When a loss peak (mostly the O-H stretch of weakly hydrogen-bonded OH bonded to two Zn) in the infrared difference spectrum (after less before, reacting groups only, field normal to the surface, 20 cm-1 line width) of the step O-SiH3* + H2O → O-SiH2(OH)* + H2 (earlier: SiH3(NiPr2) binds at O-H and loses NiPr2 as HNiPr2) on amorphous InGaZnO4 surface with 6.9 OH groups per nm² (simulation cell of 1.2 nm²) is calculated with r2SCAN+rVV10 (remark: not checked against measurements; one small patch, and a learned potential made the glass; the product may have lower forms), the infrared (IR) absorption intensity lost per simulation cell, as for one line of the same height is 15 km/mol.
When a loss peak (mostly the O-H stretch of OH bonded to two Ir) in the infrared difference spectrum (after less before, reacting groups only, field normal to the surface, 20 cm-1 line width) of the step OH* → O* + H* (earlier: OH is adsorbed alone) on Ir(111) with no preadsorbed species (simulation cell of 1.0 nm²) is calculated with r2SCAN+rVV10 (remark: not checked against measurements; the product may have lower forms), the infrared (IR) absorption intensity lost per simulation cell, as for one line of the same height is 7.5 km/mol.
We ran r2SCAN+rVV10 on a loss peak (mostly the O-H stretch of OH bonded to Si) in the infrared difference spectrum (after less before, reacting groups only, field normal to the surface, 20 cm-1 line width) of the step O-H* + SiMe3(NMe2) → O-SiMe3* + HNMe2 on Si0.5Ge0.5(100) surface with OH on the dimer Si and H on the dimer Ge, in a zigzag pattern along each row (simulation cell of 1.2 nm²) (remark: not checked against measurements; one random arrangement of the alloy; the product may have lower forms) and found that its infrared (IR) absorption intensity lost per simulation cell, as for one line of the same height is 44 km/mol.
We ran r2SCAN+rVV10 on a loss peak (mostly the antisymmetric deformation of CH3 bonded to Si) in the infrared difference spectrum (after less before, reacting groups only, field normal to the surface, 20 cm-1 line width) of the step O-SiMe3* + Al2Me6 → O-Al2Me5* + SiMe4 (earlier: SiMe3(NMe2) binds at O-H and loses NMe2 as HNMe2) on alpha-cristobalite SiO2 (101) surface carrying 4.9 × 10¹⁴ single silanols/cm² (simulation cell of 1.6 nm²) (remark: not checked against measurements; the product may have lower forms) and found that its infrared (IR) absorption intensity lost per simulation cell, as for one line of the same height is 8.3 km/mol.
When a loss peak (mostly the Ge-H stretch of GeH bonded to three Ge) in the infrared difference spectrum (after less before, reacting groups only, field normal to the surface, 20 cm-1 line width) of the step Ge-H* + MoO2Cl2 → Ge-MoO2Cl* + HCl on Ge(111), with one H on each top Ge atom (1.2 nm² cell) is calculated with r2SCAN+rVV10 (remark: not checked against measurements; the product may have lower forms), the infrared (IR) absorption intensity lost per simulation cell, as for one line of the same height is 130 km/mol.